DFT results

Calculations on Sn replacing Fe in rhombohedral bismuth ferrite (space group R3c, no. 161) (1 out of 6) with revPBE (remark: doubtful: the moment doesn't fit the electron count, so bands are partly filled on this k-mesh) yield a net spin moment of the cell of 4.426 μB and a largest spin moment on one atom of 3.786 μB.
Calculations on neutral interstitial Cu in silica (SiO2) (space group P6322, no. 182) (36-site supercell) with PBE yield a net spin moment of the cell of 1 μB and a largest spin moment on one atom of 0.421 μB.
With PBE+D4, we obtain for a neutral Cd monovacancy in ZnCdSeTe (space group R3m, no. 160) (28-site supercell) (remark: doubtful) a net spin moment of the cell of 0.000 μB.
Calculations on neutral interstitial Cu in GeSi2O6 (space group C2, no. 5) (36-site supercell) with PBE (remark: doubtful: the cell isn't fully relaxed) yield a net spin moment of the cell of 1 μB and a largest spin moment on one atom of 0.243 μB.
Calculations on a neutral K monovacancy in monoclinic KO3Cl (40-site supercell) with PBEsol yield a net spin moment of the cell of 1 μB and a largest spin moment on one atom of 0.048 μB.
With PBEsol, we obtain for a neutral native Sc interstitial in InYSc2O6 (space group R3, no. 146) (40-site supercell) a net spin moment of the cell of 1 μB and a largest spin moment on one atom of 0.130 μB.
Calculations on a neutral P monovacancy (site 3 of 4) in Al2Ga3P4As (space group Cm, no. 8) (30-site supercell) with PBEsol yield a net spin moment of the cell of 0.996 μB and a largest spin moment on one atom of 0.138 μB.
Calculations on a neutral N monovacancy (next to 2 Al, 1 Ga and 1 In) in Al3GaIn2N6 (space group Cm, no. 8) (36-site supercell) with r2SCAN (remark: doubtful) yield a net spin moment of the cell of 0.259 μB and a largest spin moment on one atom of 0.011 μB.
With PBEsol, we obtain for a neutral In monovacancy (site 1 of 2) in ordered In0.5Ga0.5N (space group P3m1, no. 156) (32-site supercell) (remark: doubtful: the moment doesn't fit the electron count, so bands are partly filled on this k-mesh) a net spin moment of the cell of 2.341 μB and a largest spin moment on one atom of 0.429 μB.
Calculations on a neutral F monovacancy in Sc3C2F (space group P-3m1, no. 164) (24-site supercell) with PBEsol (remark: doubtful: the moment doesn't fit the electron count, so bands are partly filled on this k-mesh) yield a net spin moment of the cell of 0.501 μB and a largest spin moment on one atom of 0.025 μB.
Calculations on Mn replacing Fe (site 3 of 3) in Fe3InO6 (space group R3, no. 146) (1 out of 12) with PBEsol yield a net spin moment of the cell of 17 μB and a largest spin moment on one atom of 3.676 μB.
Calculations on vanadium replacing Mo (site 2 of 2) in beta′-molybdenum trioxide (1 out of 8) with PBEsol (remark: doubtful) yield a net spin moment of the cell of 0.243 μB and a largest spin moment on one atom of 0.032 μB.